Calculated properties

Q: What does r²SCAN give for the 11 O atoms (those within 4 Å of the defect) at interstitial H (charge -1; as H on metal; nearest metals Zn at 1.6 Å, Ga at 1.7 Å, Zn at 3.0 Å, Zn at 3.2 Å and Ga at 3.3 Å) in amorphous InGaZnO$_{4}$ (remark: not checked against measurements; a learned potential made the glass; usually not the lowest form at this charge; without the cell's charged background, about 0.2 eV higher per unit of positive charge)?
A: The mean initial-state chemical shift in O 1s binding energy with respect to the same sites in the defect-free host is -0.12 eV.

Task: estimate the HSE06 result for a Fe-for-Si substitution in quartz (silica) in No. 154 (in its lowest form at each charge) (remark: the supercell may bias an open shell's anisotropy; not checked against measurements).
Answer: shift of the defect formation energy on -1.5% hydrostatic volume change, q = -1, Fermi level pinned at the valence band maximum 44 meV, shift of the defect formation energy on +1.5% hydrostatic volume change, q = -1, Fermi level pinned at the valence band maximum -44 meV, formation energy at -2% (001) biaxial strain relative to the unstrained crystal, charge state -1, Fermi level at the valence band maximum 125 meV, formation energy at +2% (001) biaxial strain relative to the unstrained crystal, charge state -1, Fermi level at the valence band maximum -135 meV, change in defect formation energy at -1% strain under uniaxial stress along [100] for charge state -1, most favorable orientation, Fermi level at the VBM 5 meV and change in defect formation energy at +1% strain under uniaxial stress along [100] for charge state -1, most favorable orientation, Fermi level at the VBM -57 meV